{"compound": "a (001) superlattice of perovskite BaTiO3 and BaZrO3", "system": "3 and 1 cation planes in turn, stress-free, space group Pmc21, pseudocubic axes a ≤ b", "method": "PBEsol on r²SCAN+rVV10 geometries", "remark": "this method missed its lab check", "optical permittivity along a": 5.31, "optical permittivity along b": 5.31, "optical permittivity along c": 5.71}
{"compound": "perovskite SrZrO₃ with 2 Gd substituting for Sr and 1 Sr vacancy per 8 formula units", "system": "lowest arrangement found, stress-free, space group Pm, pseudocubic axes a ≤ b ≤ c", "method": "PBEsol", "remark": "the same calculation in PBEsol on the r2SCAN+rVV10 structure missed its lab check", "optical permittivity along a": 4.63, "optical permittivity along b": 4.66, "optical permittivity along c": 4.76}
{"compound": "anatase TiO₂ co-doped with 2 Y and 1 Mo on Ti sites per 16 formula units", "system": "lowest arrangement found, stress-free, space group P1, the ideal anatase cell's axes a ≤ b", "method": "PBEsol", "remark": "the same calculation in PBEsol on the r2SCAN+rVV10 structure missed its lab check", "optical permittivity along a": 6.21, "optical permittivity along b": 6.09, "optical permittivity along c": 5.67}
{"compound": "perovskite (SrTiO₃)_8 containing 2 Sr-site Bi and 2 Ti-site Sc", "system": "one quasi-random cell, stress-free, space group Cc, pseudocubic axes a ≤ b ≤ c", "method": "PBEsol", "remark": "the same calculation in PBEsol on the r2SCAN+rVV10 structure missed its lab check", "optical permittivity along a": 5.87, "optical permittivity along b": 5.75, "optical permittivity along c": 5.75}
{"compound": "perovskite (BaZrO₃)_8 containing 1 Zr-site Y and 1 O-site F", "system": "lowest arrangement found, stress-free, space group Cm, pseudocubic axes a ≤ b ≤ c", "method": "LDA", "remark": "the same calculation in PBEsol on the r2SCAN+rVV10 structure missed its lab check", "optical permittivity along a": 4.69, "optical permittivity along b": 4.80, "optical permittivity along c": 4.80}
{"compound": "rock-salt MgO with 1 Al for Mg and 1 N for O in 16 formula units", "system": "lowest arrangement found, stress-free, space group I4mm, pseudocubic axes a ≤ b ≤ c", "method": "LDA", "remark": "the same calculation in PBEsol on the r2SCAN+rVV10 structure missed its lab check", "optical permittivity along a": 3.25, "optical permittivity along b": 3.23, "optical permittivity along c": 3.23}
{"compound": "rock-salt MgO with 1 Hf on Mg sites and 1 Mg vacancy in a 16-formula-unit supercell", "system": "lowest arrangement found, stress-free, space group I4/mmm, pseudocubic axes a ≤ b ≤ c", "method": "PBEsol on r²SCAN+rVV10 geometries", "remark": "this method missed its lab check", "optical permittivity along a": 3.30, "optical permittivity along b": 3.30, "optical permittivity along c": 3.29}
{"compound": "perovskite SrZrO₃ supercell of 8 formula units with 1 Zr replaced by Ga and 1 H added interstitially", "system": "lowest arrangement found, stress-free, space group P1, pseudocubic axes a ≤ b ≤ c", "method": "LDA", "remark": "the same calculation in PBEsol on the r2SCAN+rVV10 structure missed its lab check", "optical permittivity along a": 4.61, "optical permittivity along b": 4.59, "optical permittivity along c": 4.53}
{"compound": "BaZrO₃ (perovskite, 8 f.u.) with In-for-Zr substitution (×2) and O vacancy (×1)", "system": "lowest arrangement found, stress-free, space group Pmm2, pseudocubic axes a ≤ b ≤ c", "method": "PBEsol on r²SCAN+rVV10 geometries", "remark": "this method missed its lab check; its symmetry isn't settled", "optical permittivity along a": 4.90, "optical permittivity along b": 4.91, "optical permittivity along c": 4.73}
{"compound": "anatase TiO2 with 1 In for Ti and 1 interstitial Li in 16 formula units", "system": "lowest arrangement found, stress-free, space group Pmm2, the ideal anatase cell's axes a ≤ b", "method": "LDA", "remark": "the same calculation in PBEsol on the r2SCAN+rVV10 structure missed its lab check; functionals give different space groups", "optical permittivity along a": 6.65, "optical permittivity along b": 6.57, "optical permittivity along c": 6.03}
{"compound": "perovskite BaZrO3 with 6 Hf for Zr in 8 formula units", "system": "one quasi-random cell, stress-free, space group Pmma, pseudocubic axes a ≤ b ≤ c", "method": "PBEsol", "remark": "the same calculation in PBEsol on the r2SCAN+rVV10 structure missed its lab check; its symmetry isn't settled", "optical permittivity along a": 4.78, "optical permittivity along b": 4.78, "optical permittivity along c": 4.80}
{"compound": "8-formula-unit BaZrO₃ perovskite supercell with 4 Hf substituted for Zr", "system": "one quasi-random cell, stress-free, space group P2/m, pseudocubic axes a ≤ b ≤ c", "method": "LDA", "remark": "the same calculation in PBEsol on the r2SCAN+rVV10 structure missed its lab check; its symmetry isn't settled", "optical permittivity along a": 4.82, "optical permittivity along b": 4.82, "optical permittivity along c": 4.87}
{"compound": "a (110) superlattice of perovskite SrTiO3 and SrHfO3", "system": "1 and 3 cation planes in turn, stress-free, space group P21, pseudocubic axes a ≤ b", "method": "PBEsol on r²SCAN+rVV10 geometries", "remark": "this method missed its lab check", "optical permittivity along a": 4.75, "optical permittivity along b": 4.75, "optical permittivity along c": 4.60}
{"compound": "rutile-type TiO₂ with 1 La and 1 P substituted on the Ti sublattice per 16-formula-unit cell", "system": "lowest arrangement found, stress-free, space group P1, the ideal rutile cell's axes a ≤ b", "method": "PBEsol", "remark": "the same calculation in PBEsol on the r2SCAN+rVV10 structure missed its lab check; the rutile cell is partly reconstructed; the rutile cell can't hold a distortion that may lower it", "optical permittivity along a": 6.12, "optical permittivity along b": 6.28, "optical permittivity along c": 7.05}
{"compound": "BaZrO₃ perovskite with combined Bi_Ba and K_Ba substitution (1 and 1 per 8 f.u.)", "system": "lowest arrangement found, stress-free, space group Pm, pseudocubic axes a ≤ b ≤ c", "method": "PBEsol", "remark": "the same calculation in PBEsol on the r2SCAN+rVV10 structure missed its lab check", "optical permittivity along a": 5.03, "optical permittivity along b": 4.94, "optical permittivity along c": 4.95}
{"compound": "CaTiO₃ (perovskite, 8 f.u.) with In-for-Ti substitution (×2) and O vacancy (×1)", "system": "lowest arrangement found, stress-free, space group P1, pseudocubic axes a ≤ b ≤ c", "method": "PBEsol", "remark": "the same calculation in PBEsol on the r2SCAN+rVV10 structure missed its lab check", "optical permittivity along a": 5.42, "optical permittivity along b": 5.22, "optical permittivity along c": 5.30}
{"compound": "rock-salt MgO with 1 Ti for Mg and 1 Mg vacancy in 16 formula units", "system": "lowest arrangement found, stress-free, space group I4/mmm, pseudocubic axes a ≤ b ≤ c", "method": "PBEsol on r²SCAN+rVV10 geometries", "remark": "this method missed its lab check", "optical permittivity along a": 3.45, "optical permittivity along b": 3.45, "optical permittivity along c": 3.41}
{"compound": "rutile-structured TiO₂ with 1 dysprosium substituted for titanium and 1 interstitially incorporated hydrogen per 16 formula units", "system": "lowest arrangement found, stress-free, space group P1, the ideal rutile cell's axes a ≤ b", "method": "PBEsol on r²SCAN+rVV10 geometries", "remark": "this method missed its lab check; the rutile cell can't hold a distortion that may lower it", "optical permittivity along a": 6.86, "optical permittivity along b": 6.87, "optical permittivity along c": 8.06}
{"compound": "perovskite BaZrO₃ with 2 Bi substituting for Ba and 1 Ba vacancy per 8 formula units", "system": "lowest arrangement found, stress-free, space group P4mm, pseudocubic axes a ≤ b ≤ c", "method": "PBEsol", "remark": "the same calculation in PBEsol on the r2SCAN+rVV10 structure missed its lab check", "optical permittivity along a": 4.98, "optical permittivity along b": 4.98, "optical permittivity along c": 4.99}
{"compound": "perovskite BaZrO₃ with 2 La substituting for Ba and 1 Ba vacancy per 8 formula units", "system": "lowest arrangement found, stress-free, space group Pm, pseudocubic axes a ≤ b ≤ c", "method": "PBEsol", "remark": "the same calculation in PBEsol on the r2SCAN+rVV10 structure missed its lab check", "optical permittivity along a": 4.90, "optical permittivity along b": 4.91, "optical permittivity along c": 4.95}
{"compound": "perovskite SrZrO3 with 2 Sn for Zr in 8 formula units", "system": "one quasi-random cell, stress-free, space group P21/m, pseudocubic axes a ≤ b ≤ c", "method": "LDA", "remark": "the same calculation in PBEsol on the r2SCAN+rVV10 structure missed its lab check", "optical permittivity along a": 4.52, "optical permittivity along b": 4.56, "optical permittivity along c": 4.55}
{"compound": "rock-salt MgO with 2 Y for Mg and 1 Mg vacancy in 16 formula units", "system": "lowest arrangement found, stress-free, space group C2, pseudocubic axes a ≤ b ≤ c", "method": "LDA", "remark": "the same calculation in PBEsol on the r2SCAN+rVV10 structure missed its lab check", "optical permittivity along a": 3.38, "optical permittivity along b": 3.38, "optical permittivity along c": 3.38}
{"compound": "defective rutile TiO₂ with 4 Ti substituted by V and 1 additional Ti atom removed in a cell of 12 formula units", "system": "lowest arrangement found, stress-free, space group P1, the ideal rutile cell's axes a ≤ b", "method": "PBEsol on r²SCAN+rVV10 geometries", "remark": "this method missed its lab check", "optical permittivity along a": 7.20, "optical permittivity along b": 7.14, "optical permittivity along c": 8.21}